Computed values

We ran LDA (VWN) on c-BN (remark: doubtful: it includes the strain energy of another functional's geometry) and found that its ΔE (vs. P63/mmc phase) is -63.34 meV/atom.